Calculated properties

We ran r2SCAN + Landauer transport on the asymmetric 44.4° grain boundary (1 -11 5)/(-1 -1 1) (Σ21) in fluorite PtAl2 (remark: this method missed its lab check on pure metals' clean boundaries) and found that its RA is 0.999 fΩ m², its ⟨R⟩ for electrons impinging from the (1 -11 5) grain is 47.7 %, its ⟨R⟩ for electrons impinging from the (-1 -1 1) grain is 48.3 % and its area-normalized Landauer conductance is 0.4805 ×10¹⁵ S/m².
We ran HSE06 on defect complex of Sn_Zn and H near the interface of amorphous Al2O3 on amorphous InGaZn4O7 (2.3 Å from interface 1 on the amorphous InGaZn4O7 side) (remark: one site in one model; not checked against measurements) and found that its Eb (positive if bound) vs. interstitial H 6.9 Å into amorphous InGaZn4O7, EF at the valence band maximum of amorphous InGaZn4O7 is -0.70 eV, its E_bind (> 0 if bound) relative to interstitial H 6.9 Å into amorphous InGaZn4O7, EF at mid-gap (a-InGaZn4O7) is -0.70 eV and its Eb(H) referenced to H interstitial 6.9 Å inside a-InGaZn4O7, bound > 0, EF = EC of a-InGaZn4O7 is -0.70 eV.